TiSi2 [C2/c], Be atom occupying a Si lattice site (Be_Si) (12-fold site), sublattice concentration 1/20
functional: DFT-HSE06
density of electronic states g(E) within roughly 0.4 eV on either side of the Fermi level: 0.185 states/eV per atom

SrV2O6 [C2/m], Ag atom occupying a Sr lattice site (Ag_Sr), sublattice concentration 1/6
functional: DFT-r2SCAN
lattice parameter a: 9.300 Å
length of lattice vector b: 3.621 Å
c: 7.290 Å
mean dopant–neighbour distance over the 6 closest atoms: 2.304 Å
relative change in volume per atom: -1.587 %

Mg2Cd2SeTe3 [Amm2]
functional: EV93
average high-frequency dielectric constant: 5.890
zero-frequency electronic refractive index (directional average): 2.427

Ag2ZnGeS4 [Pmn21]
functional: PET-OMAD-S (machine-learned potential)
mean atomic volume: 21 Å³ per atom

Sn6GeSi5 [Pm], neutral F in an interstitial position (F_i), periodic cell with 24 atoms
functional: HSE12
density of electronic states g(E) within roughly 0.4 eV on either side of the Fermi level: 0.153 states/eV per atom

CsC2N2I3 [Pmmn], O atom occupying a N lattice site (O_N), sublattice concentration 1/8
functional: r²SCAN+D4
net spin magnetisation per cell: 1 Bohr magnetons
largest local magnetic moment (spin contribution): 0.428 Bohr magnetons

La3Ni2Ge2 [Immm], (100) surface, 10.6 Å film
functional: DFT-PBEsol
density of electronic states g(E) within roughly 0.2 eV on either side of the Fermi level: 0.820 states/eV per atom

Ti4C3Ge MAX phase
functional: DFT-r2SCAN
lattice parameter a: 3.088 Å
c: 22.74 Å
experimental value: a = 3.1, c = 22.85 Å

YSi2, (10-11) film, about 8 Å thick, with Sn for the outermost Si
functional: DFT-HSE06
WF: 4.0 eV

MoAlB4 [Immm], S substituting for B, 1 in 16
functional: DFT-PBEsol
remark: doubtful: this method may have relaxed the cell to another structure than the given one
substitution energy: 3.6 eV

Ni2V2O7 [C2/m]
functional: DFT-PBEsol
formation energy from the elements: -1.7 eV per atom

Ti6Ga2N [P4/mmm], Si atom occupying a Ga lattice site (Si_Ga), sublattice concentration 1/8
functional: DFT (LDA)
density of electronic states g(E) within roughly 0.4 eV on either side of the Fermi level: 1.056 states/eV per atom

ilmenite-type ZnTiO3 [R-3], Ag atom occupying a Zn lattice site (Ag_Zn), sublattice concentration 1/8
functional: DFT (LDA)
remark: doubtful: it includes the strain energy of another functional's geometry
substitution energy: 3.8 eV

chalcopyrite ZnGeP2 [I-42d], Se atom occupying a Ge lattice site (Se_Ge), x_Se = 10%
functional: GW (G0W0 from PBEsol)
computed largest E_g near the Fermi energy: 0.810 eV
computed HOMO-LUMO energy gap ΔE_HL: 0.810 eV
experimental value: undoped ZnGeP2 (I-42d): band gap = 2.2 eV

Pd2Ge [I4/mmm]
functional: DFT (LDA)
density of electronic states g(E) within roughly 0.2 eV on either side of the Fermi level: 0.321 states/eV per atom
Fermi-surface average of v_F: 8.566 10⁵ m/s

Hf3RhPd2Al3 [P-62m], (10-10) face, 18.6-Å-thick slab
functional: mBEEF
WF: 4.0 eV

KCaBiI6 [P312], (11-20) face, 7.9-Å-thick slab
functional: DFT-PBEsol
E_vac − E_CBM: 4.0 eV

InAlTe2 [R3m]
functional: DFT-r2SCAN
lattice parameter a: 4.107 Å
c: 23.59 Å
theoretical density: 5.741 g/cm^3
mean nearest-neighbour (NN) spacing: 2.950 Å
shortest interatomic distance: 2.811 Å

Pb2RuBiO6, (001)-oriented film, thickness: approx. 8 Å, indexing: ordered cell, substitution: Sn for outermost Pb
functional: DFT-HSE06
ionization energy: 5.8 eV

CuPN2 [I-42d], Ge atom occupying a N lattice site (Ge_N), x_Ge = 5%
functional: DFT-PBEsol
net spin magnetisation per cell: 0.978 Bohr magnetons
largest local magnetic moment (spin contribution): 0.108 Bohr magnetons

CoNi3Cu2 [P4mm], (1 1 0) face, 5.2-Å-thick slab
functional: DFT-r2SCAN
WF: 4.7 eV

HfTi2ZrO [P4/mmm]
functional: DFT-r2SCAN
computed bandgap: 0.0 eV

Mn4AlC2As [P-6m2], (11-20) surface, 5.8 Å film
functional: DFT-PBEsol
WF: 4.5 eV

Al2SiGeO6 [P31m]
functional: DFT-HSE06
B_0: 156 GPa

HfTi4Se8Te2 [P-3m1], neutral H in an interstitial position (H_i), periodic cell with 45 atoms
functional: r²SCAN+D3(BJ)
greatest distance moved by any host atom: 0.241 Å

CaMgAuIn, (110)-oriented film, thickness: approx. 12 Å, indexing: ordered cell, substitution: Cd for outermost In
functional: DFT-HSE06
remark: doubtful
density of electronic states g(E) within roughly 0.2 eV on either side of the Fermi level: 0.489 states/eV per atom

Y3AuZn2Al2Ga [Amm2]
functional: BEEF-vdW
formation energy from the elements: -0.6 eV per atom

Al4InGaSe6 [Cm]
functional: r²SCAN+D3(BJ)
orientationally averaged effective hole mass (harmonic average): 0.430 m0
E_mix (ref. In5GaSe6 and Al5GaSe6, both Cm): -5.101 meV/atom

K2Sb2SSe3 [P1]
functional: mBEEF
computed bandgap: 1.7 eV

Ti2TaMo2 [R-3m], (0001) face, 4.6-Å-thick slab
functional: HISS+SOC
WF: 3.6 eV

MgTiAu4 [P4/mmm], (110) surface, 7.2 Å film
functional: DFT-r2SCAN
mean nearest-neighbour (NN) spacing: 2.761 Å
geometric slab thickness excluding atomic radii: 5.049 Å
shortest interatomic distance: 2.715 Å

Ta5MoMn2Ga4C4 [P3m1], middle pair
functional: DFT-PBEsol
density of electronic states g(E) within roughly 0.4 eV on either side of the Fermi level: 0.496 states/eV per atom
spin polarisation near the Fermi level: -5.31 %
net spin magnetisation per cell: 4.593 Bohr magnetons
largest local magnetic moment (spin contribution): 1.168 Bohr magnetons